Calculated properties

At the r2SCAN level, Ta2O13Se4 [Pc, monoclinic] shows a crystal density of 5.41 g cm⁻³, an E_hull (compound itself excluded from the hull) of 9 meV/atom and a cohesive energy Ec of 4.92 eV atom⁻¹. According to r2SCAN+U, Ni2Te3O8 [C2/c] has a crystal density of 5.64 g cm⁻³ and an E_hull (compound itself excluded from the hull) of -19 meV/atom. According to r2SCAN+rVV10, Ni7SbAs2 [I4/mmm, tetragonal] has a crystal density of 8.84 g cm⁻³, an E_hull (compound itself excluded from the hull) of 25 meV/atom, a cohesive energy Ec of 4.52 eV atom⁻¹ and a density of states at the Fermi energy of 0.65 per eV per atom. According to r2SCAN, Al2MgSiN4 [I-42m, tetragonal] has a crystal density of 3.21 g cm⁻³, an E_hull (compound itself excluded from the hull) of 43 meV/atom and a cohesive energy Ec of 5.55 eV atom⁻¹.